Simulation summary

harmonic transition-state theory on rev-vdW-DF2 run on decomposition of adsorbed NiCl₂ to adsorbed NiCl and adsorbed Cl on silicon-terminated NiSi₂(111) with 15.6 preadsorbed silicon atoms per square nanometer, 1.15 nm² cell (remark: this method missed its lab check on clean surfaces' barriers; an adsorbed state may be short-lived) finished: log10 of the reverse rate constant in s⁻¹ at 300 °C, per site at unit coverages = 8.9
harmonic transition-state theory on rev-vdW-DF2 run on SiH₂Cl₂* → SiHCl₂* + H* over Si-terminated Mo₃Si(110) in the presence of 3.7 PF₃ per nm², 1.35 nm² cell (remark: this method missed its lab check on clean surfaces' barriers; the layer rearranges into a higher form than its reference, and a lower one may exist) finished: log10 of the reverse rate constant in s⁻¹ at 300 °C, per site at unit coverages = 9.2, decadic logarithm of the reactive sticking coefficient at 300 °C in the absence of blocking by the layer = 0.0
harmonic transition-state theory on rev-vdW-DF2 run on the reaction AlH(CH3)2* → AlH(CH3)* + CH3* on Al/Ni-terminated NiAl(110) precovered with 7.5 Cl per nm², 0.94 nm² cell (remark: this method missed its lab check on clean surfaces' barriers) finished: log10 of the reverse rate constant in s⁻¹ at 300 °C, per site at unit coverages = 5.1, decadic logarithm of the reactive sticking coefficient at 300 °C in the absence of blocking by the layer = 0.0
harmonic transition-state theory on r²SCAN+rVV10//rev-vdW-DF2 run on reaction N2H4* → 2 NH2* on Ru(10-15) precovered with 2.2 tmm per nm², 1.35 nm² cell, tmm: trimethylenemethane (remark: the same calculation in rev-vdW-DF2 missed its lab check on clean surfaces' barriers; the layer has a lower arrangement that the search missed; counts from the reactant's rearranged layer; the search may have missed a lower arrangement of the layer) finished: log10 of the reverse rate constant in s⁻¹ at 300 °C, per site at unit coverages = -14.3
harmonic transition-state theory on rev-vdW-DF2 run on adsorbed Si₃H₈ → adsorbed SiH₃SiH₂SiH₂ + adsorbed H on Ni/Si-terminated NiSi(111) bearing 1.9 acac ligands per nm², 1.54 nm² cell, acac: acetylacetonate (remark: this method missed its lab check on clean surfaces' barriers) finished: log10 of the reverse rate constant in s⁻¹ at 300 °C, per site at unit coverages = 1.1, decadic logarithm of the reactive sticking coefficient at 300 °C in the absence of blocking by the layer = -2.8
harmonic transition-state theory on optB88-vdW//rev-vdW-DF2 run on reaction Pt(CH3)2(Cp)* → Pt(CH3)2* + (Cp)* on Si-terminated PtSi(011) (axes b < a < c) (remark: the same calculation in rev-vdW-DF2 missed its lab check on barriers; a pose with a barely broken bond is lower; the barrier may be too low, as DFT didn't follow the whole path) finished: log10 of the reverse rate constant in s⁻¹ at 300 °C, per site at unit coverages = 5.0
harmonic transition-state theory on optB88-vdW//rev-vdW-DF2 run on loss of one Br atom from adsorbed Hf(NH₃)Br to the Hf/N-terminated HfN(100) surface, leaving Hf(NH₃)* and Br* (remark: the same calculation in rev-vdW-DF2 missed its lab check on barriers; a lower minimum than the products' lies just after the saddle) finished: log10 of the reverse rate constant in s⁻¹ at 300 °C, per site at unit coverages = 12.5
harmonic transition-state theory on r²SCAN+rVV10//rev-vdW-DF2 run on the reaction MoN(PF3)* → Mo(PF3)* + N* on Mo/N-terminated β-Mo2N(001) (remark: the same calculation in rev-vdW-DF2 missed its lab check on barriers) finished: log10 of the reverse rate constant in s⁻¹ at 300 °C, per site at unit coverages = 5.4
harmonic transition-state theory on RPBE//rev-vdW-DF2 run on reaction CN* → C* + N* on Al/Co-terminated CoAl(110) precovered with 4.4 N per nm², 0.91 nm² cell (remark: the program warned about an electronic state; the layer rearranges into a higher form than its reference, and a lower one may exist; the surface itself rearranges) finished: log10 of the reverse rate constant in s⁻¹ at 300 °C, per site at unit coverages = 5.4
harmonic transition-state theory on optB88-vdW//rev-vdW-DF2 run on reaction MoCp2Cl2* + O* → Mo(cyclo[CCHCHCHCH])CpCl2* + OH* on Mo(110) (remark: the same calculation in rev-vdW-DF2 missed its lab check on barriers; an adsorbate's ring lies on the surface, and has nearly left its metal; the path may rise further; the barrier may be far too high, as the path may not begin at the reactant's lowest pose; only an estimate, as no saddle converged; further bonds break past the saddle) finished: log10 of the reverse rate constant in s⁻¹ at 300 °C, per site at unit coverages = -16.6
harmonic transition-state theory on RPBE//rev-vdW-DF2 run on the reaction MoCl4* + H* → MoCl3* + HCl* on Si-terminated Mo5Si3(110) (remark: the barrier may be far too high, as the path may not begin at the reactant's lowest pose; the path may not begin at the reactant's pose; only an estimate, as no saddle converged; further bonds break past the saddle) finished: log10 of the reverse rate constant in s⁻¹ at 300 °C, per site at unit coverages = -5.4
harmonic transition-state theory on RPBE//rev-vdW-DF2 run on Ta(CH₃O)₄(NH₂)* → Ta(CH₃O)₄(NH)* + H* on the N-terminated ε-TaN(10-11) surface finished: log10 of the reverse rate constant in s⁻¹ at 300 °C, per site at unit coverages = -0.2
harmonic transition-state theory on RPBE//rev-vdW-DF2 run on reaction Rh(Me-amd)(CO)* → Rh(Me-amd)* + CO* on Si-terminated MnP-type RhSi(011) (axes b < a < c) precovered with 15.2 Si per nm², 1.58 nm² cell, Me-amd: N,N'-dimethylacetamidinate (remark: the surface itself rearranges; the barrier may be far too high, as the path may not begin at the reactant's lowest pose) finished: log10 of the reverse rate constant in s⁻¹ at 300 °C, per site at unit coverages = 12.4
harmonic transition-state theory on optB88-vdW//rev-vdW-DF2 run on SiH₂Cl₂* → SiHCl₂* + H* on a RuSi(110) slab (CsCl type, Ru/Si-terminated) with a preadsorbed Cl coverage of 7.2 nm⁻², 0.97 nm² cell (remark: the same calculation in rev-vdW-DF2 missed its lab check on clean surfaces' barriers; the layer rearranges into a higher form than its reference, and a lower one may exist; an adsorbed state may be short-lived; the surface itself rearranges) finished: log10 of the reverse rate constant in s⁻¹ at 300 °C, per site at unit coverages = 11.4
harmonic transition-state theory on rev-vdW-DF2 run on the reaction Pt(CH3)2(CO)2* → Pt(CH3)(CO)2* + CH3* on Pt(111) (remark: this method missed its lab check on barriers; a ligand is bound by another atom than usual) finished: log10 of the reverse rate constant in s⁻¹ at 300 °C, per site at unit coverages = 3.7
harmonic transition-state theory on RPBE//rev-vdW-DF2 run on the reaction Cu(dmap)2* + H* → Cu(dmap)* + Hdmap* on Al/Cu-terminated θ-CuAl2(101), Hdmap: 1-dimethylamino-2-propanol, dmap: 1-dimethylamino-2-propoxide (remark: the barrier may be far too high, as the path may not begin at the reactant's lowest pose; only an estimate, as no saddle converged) finished: log10 of the reverse rate constant in s⁻¹ at 300 °C, per site at unit coverages = 5.5
harmonic transition-state theory on RPBE//rev-vdW-DF2 run on CH₃CH₂OH* → CH₃CHOH* + H* on Rh(111) with 2.5 Me-amd per nm², 1.57 nm² cell, Me-amd: N,N'-dimethylacetamidinate finished: log10 of the reverse rate constant in s⁻¹ at 300 °C, per site at unit coverages = 8.2
harmonic transition-state theory on r²SCAN+rVV10//rev-vdW-DF2 run on SiH₃Cl* → SiH₂Cl* + H* over Si-terminated TaSi₂(10-12) in the presence of 7.9 CH₃ per nm², 1.53 nm² cell (remark: the same calculation in rev-vdW-DF2 missed its lab check on clean surfaces' barriers; the surface itself rearranges; the layer has a lower arrangement that the search missed) finished: log10 of the reverse rate constant in s⁻¹ at 300 °C, per site at unit coverages = 1.6
harmonic transition-state theory on RPBE//rev-vdW-DF2 run on reaction Hf(CH3O)(MeCp)2(CH3)* → Hf(CH3O)(MeCp)(CH3)* + (MeCp)* on Si-terminated HfSi(210) (axes b < c < a) (remark: DFT didn't follow the whole path) finished: log10 of the reverse rate constant in s⁻¹ at 300 °C, per site at unit coverages = -4.8, log10 of the reactive sticking coefficient at 300 °C = -18.0
harmonic transition-state theory on rev-vdW-DF2 run on decomposition of surface-bound BHF₂ to surface-bound BF₂ and hydrogen adatom on Ir(100) (remark: this method missed its lab check on barriers; no saddle, as the path falls straight to the products; a reactant or product has no intact minimum) finished: log10 of the reverse rate constant in s⁻¹ at 300 °C, per site at unit coverages = 0.4
harmonic transition-state theory on r²SCAN+rVV10//rev-vdW-DF2 run on reaction Ni(iPr-dad)2* → Ni(CH3CH(CH3)NCHCHNC(CH3)CH3)(iPr-dad)* + H* on Ni(111), iPr-dad: 1,4-diisopropyl-1,4-diazabutadiene (remark: the same calculation in rev-vdW-DF2 missed its lab check on barriers; its magnetic state may differ from rev-vdW-DF2's; close to its periodic image, so may depend on the cell's size; the barrier may be far too high, as the path may not begin at the reactant's lowest pose) finished: log10 of the reverse rate constant in s⁻¹ at 300 °C, per site at unit coverages = -1.0
harmonic transition-state theory on RPBE//rev-vdW-DF2 run on elementary step CH₃CHCH₂* → CH₂CHCH₂* + H* on the Si-precovered (15.3 per nm²) Si-terminated IrSi(011) surface, axes b < a < c, 1.57 nm² cell (remark: the surface itself rearranges; an adsorbed state may be short-lived; the barrier may be too high, as the path starts above the reactants' lowest state; the layer is metastable) finished: log10 of the reverse rate constant in s⁻¹ at 300 °C, per site at unit coverages = 2.4
harmonic transition-state theory on RPBE//rev-vdW-DF2 run on reaction Si2H6* → 2 SiH3* on Ni-terminated δ-Ni2Si(100) (axes b < a < c) precovered with 5.7 Cl per nm², 1.05 nm² cell (remark: a lower path, on which other bonds change too, may exist) finished: log10 of the reverse rate constant in s⁻¹ at 300 °C, per site at unit coverages = -6.3, decadic logarithm of the reactive sticking coefficient at 300 °C in the absence of blocking by the layer = -13.4
harmonic transition-state theory on optB88-vdW//rev-vdW-DF2 run on dissociation of adsorbed AlH(CH₃)₂ into adsorbed Al(CH₃)₂ and adsorbed H on the Al-terminated (100) surface of RuAl precovered with 2.5 ethylcyclopentadienyl (EtCp) per nm², 1.61 nm² cell (remark: the same calculation in rev-vdW-DF2 missed its lab check on clean surfaces' barriers; the layer rearranges into a higher form than its reference, and a lower one may exist; an adsorbed state may be short-lived; the search may have missed a lower arrangement of the layer) finished: log10 of the reverse rate constant in s⁻¹ at 300 °C, per site at unit coverages = 9.2